Calculated properties

LDA predicts that Zr5Te4 in I4/m has a density of states within about 0.4 eV of the Fermi level of 0.688 states/eV per atom.
r²SCAN predicts that Al₄CuTi in #139 has a lattice constant a of 6.361 Å and a lattice constant c of 5.475 Å.
MACE-MPA-0 (machine-learned potential) gives Ba₄Cu₈Se₅Te₃ in #6 a bulk modulus of 49 GPa.
GGA-PBEsol predicts that AsHfPZr in #187 has a density of states within about 0.4 eV of the Fermi level of 0.269 states/eV per atom.
HSE12 gives the (100) face of AuGe₂LaPd in #129 (8.8 Å thick film) a calculated band gap of 0.00 eV.
GGA-PBEsol predicts that a (100) film of ZrCoPt2 (about 8 Å thick ({110} on the underlying tetragonal axes)) has a work function of 4.42 eV.
MS-PBEl predicts that the neutral point defect Sb_Ca in Ca₂Ni₃RhSb₄ in #115 (periodic cell with 30 atoms) has a density of states within about 0.4 eV of the Fermi level of 0.545 states/eV per atom.
r²SCAN gives Pt5Cu4 in P1 a lattice constant a of 4.672 Å, a lattice constant b of 4.672 Å and a lattice constant c of 5.991 Å.
HSE06 gives the point defect In_Ge in GeSi₁₁ in #146 (site fraction 1/4) a calculated widest gap near the Fermi level of 0.814 eV and a calculated gap between filled and empty levels of 0.000 eV.
WC gives the neutral point defect Crᵢ in copper chromium disulfide in #160 (periodic cell with 28 atoms) (remark: doubtful: the moment doesn't fit the electron count, so bands are partly filled on this k-mesh) a net spin moment of the cell of 23.64 μB and a largest spin moment on one atom of 3.230 μB.
HSE06 gives Ru6Co6Cu3Ni in Fmm2 (remark: doubtful: it includes the strain energy of another functional's geometry) an energy of mixing from Ru3Co3Cu2 and Ru3Co3Ni2 in the Pmm2 structure of 6.725 meV/atom.
SevenNet-l3i5 (machine-learned potential) gives the neutral point defect Vac_Sr in Ge₃PdSr in #107 (relative to the pure elements, supercell of 25 atoms) a formation energy of 2.79 eV.
v2-sregTM predicts that the (10-10) face of AlAuHf in #189 (5.8 Å thick film) has a calculated band gap of 0.00 eV.
r²SCAN gives BaCs₂I₄ in #12 a calculated widest gap near the Fermi level of 3.864 eV and a calculated gap between filled and empty levels of 3.864 eV.
GGA-PBEsol predicts that CoCu₆Ni₆Rh in #6 has a volume of 11.1 Å³/atom.
GGA-PBEsol predicts that the point defect Si_Pd (site 2 of 2) in D022 NbPd₃ (site fraction 1/27) has a density of states within about 0.4 eV of the Fermi level of 0.563 states/eV per atom.